First-principles data

[DFT-PBEsol] TiSiC2 in P3m1, (11-20) surface, 6.5 Å film: mean nearest-neighbour (NN) spacing = 1.865 Å, height difference between the highest and lowest nuclei in the film = 5.099 Å, minimum distance between any two atoms = 1.794 Å
[DFT-PBEsol] IrPtCoAl3 in P4mm, (110) facet, 6.1 Å film: mean nearest-neighbour (NN) spacing = 2.513 Å, height difference between the highest and lowest nuclei in the film = 4.344 Å, minimum distance between any two atoms = 2.384 Å
[DFT-PBE] CuAl3 in Pm-3m, (111) facet, 6.8 Å film: mean nearest-neighbour (NN) spacing = 2.716 Å, height difference between the highest and lowest nuclei in the film = 4.569 Å, minimum distance between any two atoms = 2.679 Å
[DFT-PBEsol] TiTaNbC3 in I4mm, (110) surface, 8.8 Å film: mean nearest-neighbour (NN) spacing = 2.105 Å, height difference between the highest and lowest nuclei in the film = 6.699 Å, minimum distance between any two atoms = 2.035 Å
[DFT-PBEsol] Gd2O3 (gadolinium(III) oxide) in R-3c, (0001) facet, 7.5 Å film: mean nearest-neighbour (NN) spacing = 2.182 Å, height difference between the highest and lowest nuclei in the film = 6.117 Å, minimum distance between any two atoms = 2.089 Å
[DFT-PBEsol] MoSnSi in P3212, (0001) facet, 7.0 Å film: mean nearest-neighbour (NN) spacing = 2.556 Å, height difference between the highest and lowest nuclei in the film = 5.306 Å, minimum distance between any two atoms = 2.462 Å
[DFT-PBE] Hg3O2Cl2 in P21/c, (001) surface, 6.4 Å film (remark: doubtful: the cells may differ in a second way, such as a distortion that only some of them made, so their differences needn't come from the stated change): mean nearest-neighbour (NN) spacing = 2.093 Å, height difference between the highest and lowest nuclei in the film = 8.847 Å, minimum distance between any two atoms = 1.986 Å
[DFT-PBEsol] MoGeSi in Pnma, (100) surface, 9.3 Å film: mean nearest-neighbour (NN) spacing = 2.515 Å, height difference between the highest and lowest nuclei in the film = 8.165 Å, minimum distance between any two atoms = 2.471 Å